Computed values

HCOO adsorbed on a (111) iridium surface already carrying 1.9 ethylcyclopentadienyl ligands per square nanometer (1.61 nm² of surface per periodic cell) was studied in RPBE//rev-vdW-DF2 (remark: the same calculation in rev-vdW-DF2 missed its lab check on clean surfaces; the clean surface's cell may differ in width), where its ΔΔE_ads vs. clean surface (positive = weaker binding) equals 0.06 eV.

Within optB88-vdW//rev-vdW-DF2, COOH_ad on the molybdenum (321) facet already bearing Cp ligands at a surface density of 2.4 nm⁻² (1.67 nm² of surface per periodic cell) (remark: the same calculation in rev-vdW-DF2 missed its lab check on clean surfaces; the layer has a lower arrangement that the search missed; the clean surface's cell may differ in width) is found to have a ΔΔE_ads vs. clean surface (positive = weaker binding) of 0.30 eV.

atomic oxygen on the (211) surface of rhodium precovered with 1.7 ethylcyclopentadienyl groups per square nanometer (1.78 nm² of surface per periodic cell) was studied in r2SCAN+rVV10//rev-vdW-DF2 (remark: the same calculation in rev-vdW-DF2 missed its lab check on clean surfaces; the slab's lower magnetic state isn't used; the clean surface's cell may differ in width), where its ΔΔE_ads vs. clean surface (positive = weaker binding) equals -0.15 eV.

Ru(PhEt) adsorbed on Ru(10-15) precovered with 13.3 O per nm² (1.35 nm² cell, PhEt: ethylbenzene) was studied in rev-vdW-DF2 (remark: this method missed its lab check on clean surfaces; an adsorbate's ring lies on the surface, and has nearly left its metal; the search may have missed a lower arrangement of the layer; it binds differently on the clean surface), where its ΔΔE_ads vs. clean surface (positive = weaker binding) equals 1.60 eV.